DFT results

Within PET-OMat-S (machine-learned potential), SrPdCu$_4$ (P-6m2) is found to have a bulk modulus of 87 GPa.
Within LDA, Mg$_4$TeSe$_3$ (P-43m) is found to have a bulk modulus of 48 GPa.
Fe$_6$GaGe (P4/mmm) was studied in PBEsol, where its bulk modulus equals 207 GPa.
Within PBEsol, Mg$_5$STe$_4$ (Imm2) is found to have a bulk modulus of 39 GPa.
Within PBEsol, SrCaZnBi$_2$ (Cmc2$_1$) is found to have a bulk modulus of 36 GPa.
Y$_2$PtAg (Amm2) was studied in PBEsol, where its bulk modulus equals 92 GPa.
La$_2$MgZnN (P4/mmm) was studied in PBEsol, where its bulk modulus equals 72 GPa.
Within SevenNet-0+D3(BJ) (machine-learned potential), W$_4$Se$_5$STe$_2$ (P1) is found to have a bulk modulus of 53 GPa.